Calculated properties

According to r²SCAN ΔSCF on r²SCAN+rVV10 geometries, an N atom (in C4H12NSi; bonded to 2 C and Si) of the adsorbed product of the step Ge-H* + SiH2(NEt2)2 → Ge-SiH2(NEt2)* + HNEt2 on H–Ge(100)(2×1) with one Ge–H bond per dimer atom (coverage 0.78 per nm²) (remark: not checked against measurements; the product may have lower forms) has a N 1s binding energy shift with respect to N bonded to 2 C and Si in vapour-phase SiH2(NEt2)2 of -0.71 eV, an initial-state part of the N 1s shift (relative to N bonded to 2 C and Si in gaseous SiH2(NEt2)2) of 0.77 eV and a final-state (screening) part of the N 1s shift (relative to N bonded to 2 C and Si in gaseous SiH2(NEt2)2) of -1.48 eV.
According to r²SCAN+rVV10, the band of the Si-H stretch of SiH bonded to three Si (4 modes per cell) beside the reacting site before the step BCl3(g) → BCl2* + Cl* (at two bonded surface atoms (bare Si and bare Si)) on H/Si(110) (H-capped everywhere but the reacting site) (1.3 nm² cell) has a mean bond length ⟨r⟩ of the stretching bonds of 1.495 Å and a Cartesian harmonic force constant k coupling the two atoms along their bond of 15.8 eV/Å².
According to r²SCAN+rVV10, a loss peak (mostly the symmetric C-H stretch of CH3 bonded to Si) in the infrared difference spectrum (after less before, reacting groups only, field normal to the surface, 20 cm-1 line width) of the step O-SiMe3* + Si2Cl6 → O-Si(SiCl3)Cl2* + SiMe3Cl (earlier: SiMe3(NMe2) binds at O-H and loses NMe2 as HNMe2; SiCl3 = trichlorosilyl) on α-cristobalite SiO2(101) with 4.9 single silanols per nm² (1.6 nm² cell) (remark: such values missed their lab check in r2SCAN+rVV10; the product may have lower forms) has a harmonic wavenumber of 3010 1/cm.
At the RPBE level, a single Co adatom on Ta(110) with Cr in a quarter of its top layer (remark: the same calculation in r2SCAN+rVV10 missed its lab check on metal adatoms; functionals disagree on its spin; the added element's arrangement is assumed) shows an adsorption energy referenced to the isolated gas-phase atom (negative if bound) of -4.431 eV.
At the rev-vdW-DF2 level, bond scission in Mo(NH3)(CO)5* to give Mo(CO)5* and NH3* on a β-Mo2N(001) slab terminated by Mo and N atoms (remark: this method missed its lab check; only an estimate, as no saddle converged; further bonds break past the saddle) shows an activation barrier relative to the adsorbed reactant of 1.03 eV.
At the r²SCAN+rVV10//rev-vdW-DF2 level, solid Cr(C5H4Me)2 (molecular crystal, space group P21/c, 4 formula units per primitive cell) (remark: the same calculation in rev-vdW-DF2 missed its lab check on differences between like compounds; melting and decomposition are ignored) shows a common logarithm of the equilibrium vapor pressure in Pa at 25 °C of -0.8, a common logarithm of the equilibrium vapor pressure in Pa at 75 °C of 1.6, a common logarithm of the equilibrium vapor pressure in Pa at 125 °C of 3.3 and a sublimation temperature at 1 Torr vapor pressure of 362 K.
At the r²SCAN+rVV10 level, the reaction Hf-O + NH3 → Hf-NH2 + H-O of one molecule with one Hf-O bond in La2Hf2O7 in the amorphous state (at one 1.99 Å bond picked for a low product, with the attacked Hf bonded to 5 O, and the leaving O to 2 Hf and 2 La at angles of 95°, 124° and 127° to the bond) (remark: a learned potential made the glass; other bonds change too; the attacked bond doesn't fully break; a higher saddle may lie on the way) shows a change in zero-point energy from the isolated gas molecule and empty glass to the transition state of 0.00 eV.
According to r2SCAN, an O atom (bonded to 3 Ga; 2.45 Å from the defect) at an O vacancy holding two H (charge +2; as one H on metal and a hydroxyl; the missing O was bonded to 1 In, 1 Ga and 2 Zn; nearest metals Zn at 1.9 Å, Zn at 2.0 Å, Ga at 2.2 Å, In at 2.4 Å and Ga at 3.5 Å) in amorphous mixed oxide of indium, gallium and zinc in the atomic proportions 1:4:1 (remark: such values missed their lab check; a learned potential made the glass; the structure isn't a minimum in HSE06) has a ¹⁷O quadrupole coupling C_Q (eQV_zz/h) of 4.56 MHz and an electric field gradient asymmetry parameter of 0.74.
According to PBEsol on r²SCAN geometries, an extra Mg atom in amorphous Ta40W35Si25 (relaxed from the largest voids, mean over sites) (remark: the same calculation in r2SCAN missed its lab check; a learned potential made the glass; other atoms move most in some hops; the glass settled further at some sites; single hops understate the barrier to diffusion) has a lowest hopping barrier (single jump) of 1.01 eV and an E_sol(TS) of the lowest-barrier hop, ref. bulk Mg of 3.01 eV.
According to LAK on r²SCAN geometries, a Ga atom (neighbours O at 1.82, 1.83, 1.83 and 1.84 Å; nearest metal Ga at 2.83 Å; 2.02 Å from the defect) at an O vacancy (charge +2; the missing O was bonded to 3 Ga; nearest metals Ga at 2.0 Å, Ga at 2.0 Å, Ga at 2.3 Å, Ga at 2.8 Å and Ga at 3.0 Å) in amorphous oxide of In and Ga in the atomic ratio 1:5 (remark: such values missed their lab check; a learned potential made the glass) has a C_Q (e²qQ/h) of ⁷¹Ga of 23.6 MHz and an electric field gradient asymmetry parameter of 0.63.
At the HSE06 level, hafnium-site lutetium next to hafnium-site scandium in baddeleyite-type HfO2 (in its lowest form at each charge) (remark: the pair may not be bound; not checked against measurements) shows a lowest eigenvalue of the elastic dipole tensor in charge state -2, with the Fermi level at the VBM (positive for lattice expansion) of 3.8 eV, a middle of the three eigenvalues of the elastic dipole P, charge state q = -2, Fermi level pinned at the VBM, P > 0 for expansion of 6.3 eV and a largest principal elastic dipole component, q = -2, Fermi level referenced to and set at the VBM (positive sign for lattice dilation) of 14.5 eV.
At the RPBE//rev-vdW-DF2 level, the reaction NiCp(NO)* → Ni(NO)* + (Cp)* on Si-terminated NiSi2(111) precovered with 5.2 CH3 per nm² (1.15 nm² cell) (remark: the reactant is unbound in this method, so this means little) shows an activation barrier relative to the adsorbed reactant of 1.23 eV.
At the ωB97M-V/C-PCM//B3LYP-D4 level, the conversion of NH2OH and GeH(SiH3)3 to GeH(ONH2)(SiH3)2 and SiH4 in an aqueous medium (undissociated molecules at 1 mol/L in pure water, no explicit solvent) (remark: checked against only a few measurements) shows a ΔG_rxn at 25 °C of 11.6 kJ/mol.
At the HSE06 level, Ca on Ga's site next to Si on Ga's site in wurtzite GaN (P63mc) (charge +1, spin 1/2, about C1 symmetry, nucleus: Ga with 4 N at 1.92 to 1.96 Å, 1.96 Å from the atom with the most spin) (remark: the isotropic part lacks core polarization) shows a principal value of A(⁶⁹Ga) closest to zero of -95.5 MHz, a middle principal value of A(⁶⁹Ga) by magnitude of -98.9 MHz and a largest-magnitude principal value of the ⁶⁹Ga hyperfine tensor of -101 MHz.
According to r2SCAN, gallium-site magnesium next to the arsenic vacancy in zincblende GaAs (F-43m) (charge -2) (remark: such values missed their lab check; one k-point can split like atoms by about 0.3 eV) has an initial-state As 3d core-level binding energy shift relative to the pristine crystal, averaged over 2 atoms at 3.2 Å from the defect center (lower value of 2 inequivalent site types at that distance) of -0.91 eV, an initial-state chemical shift of the arsenic 3d binding energy, referenced to the perfect lattice, for the atom with the higher value of 2 distinct kinds lying 3.2 Å from the centre of the defect of -0.75 eV, an initial-state As 3d core-level shift (CLS) in binding energy vs. pristine bulk, mean over 2 atoms 3.8 Å from the defect centre of -0.38 eV, a defect-induced change in the 3d binding energy of one arsenic atom 4.0 Å from the center of the defect (initial-state model, relative to the perfect crystal) of -0.65 eV, a defect-induced change in the 3d binding energy of one arsenic atom 4.1 Å from the center of the defect (initial-state model, relative to the perfect crystal) of -0.70 eV and a defect-induced change in the 3d binding energy of one arsenic atom 4.5 Å from the center of the defect (initial-state model, relative to the perfect crystal) of -0.46 eV.
At the harmonic transition-state theory on RPBE//rev-vdW-DF2 level, the reaction H2* + Cl* → HCl* + H* on Al-terminated Ni2Al3(10-11) shows a lg(kf/s⁻¹) at 200 °C, site-normalised, unit coverages of -5.1, a lg(kf/s⁻¹) at 300 °C, site-normalised, unit coverages of -2.6, a lg(kf/s⁻¹) at 400 °C, site-normalised, unit coverages of -0.9 and a log10 of the reverse rate constant in s⁻¹ at 300 °C, per site at unit coverages of 11.4.
At the r2SCAN level, an O atom (bonded to 3 In and 1 Ga; to 2 In and 1 Ga without the defect; 2.93 Å from the defect) at an O vacancy with one H 2.6 Å away (charge -1; as H on metal; the missing O was bonded to 3 In and 1 Ga; the metals nearest to the vacant site are In at 1.7 Å, Ga at 2.2 Å, In at 2.2 Å, Ga at 2.5 Å and Ga at 3.5 Å) in amorphous oxide of In and Ga in the atomic ratio 2:1 (remark: such values missed their lab check; a learned potential made the glass; metals trap two of the electrons, and in HSE06 such forms are almost never as stable as charge +1) shows a ¹⁷O quadrupole coupling C_Q (eQV_zz/h) of 3.97 MHz and an electric field gradient asymmetry parameter of 0.11.
According to harmonic transition-state theory on RPBE//rev-vdW-DF2, the reaction Ir(cod)(Cp)* → Ir(cyclo[CCHCHCHCH])(cod)* + H* on Ir(111) precovered with 1.2 (Cp) per nm² (1.61 nm² cell, cod: 1,5-cyclooctadiene) (remark: any barrier to entering the layer is left out; may be too fast, as any rise to the separated fragments isn't counted) has a log10 of the reactive sticking coefficient at 300 °C, neglecting site blocking by the layer of -14.1.
According to optB88-vdW//rev-vdW-DF2, cyclo-CH(O)CHCHCH2CHCH adsorbed on Rh(100) (remark: the same calculation in rev-vdW-DF2 missed its lab check) has a ΔEf (vs. H2O(g), CH4(g), H2(g)) of 4.74 eV.
According to HSE06 (relaxed in HSE06), self-trapped holes (a peroxide at charge +2) in amorphous Ga-Zn oxide (Ga:Zn = 5:1) (mean over sites at the top of the valence band) (remark: a learned potential made the glass; not checked against measurements, and a related check on crystals missed) has an effective U of the defect of -0.59 eV.
According to DD-r²SCAN, cadmium-site tantalum in cubic CdTe (net spin 1 μB at charge +2 and 2 μB at charge +1) has a mass-weighted structural difference ΔQ = (Σ mi ΔR_i²)^½ between charge states +2 and +1 of 3.00 amu^½ Å and a max. atomic displacement, +2/+1 of 0.08 Å.
According to PBEsol on r²SCAN geometries, vacancy-mediated migration of antimony in cubic TiC (Fm-3m) (on C's site, paired with a vacancy of C) (remark: the same calculation in r2SCAN missed its lab check) has an extrinsic diffusion activation energy (fixed vacancy concentration) of 2.73 eV.
According to HSE06 at r²SCAN's lattice, gallium-site lithium next to oxygen-site sulfur in monoclinic Ga2O3 (charge +2, at a 6-fold site of Ga and a 4-fold site of O, C1 but nearly Cs symmetry, local vibrational mode: the 2nd highest of 2, an asymmetric O-S-O stretch) (remark: its lab check passed, but had no case like this) has a harmonic wavenumber of 913 1/cm.
At the RPBE//rev-vdW-DF2 level, HCOOH* → CHOH* + O*, Ru(0001), 1.3 chd nm⁻² precoverage (1.59 nm² cell, chd: 1,3-cyclohexadiene) (remark: the search may have missed a lower arrangement of the layer) shows an activation barrier relative to the adsorbed reactant of 0.89 eV.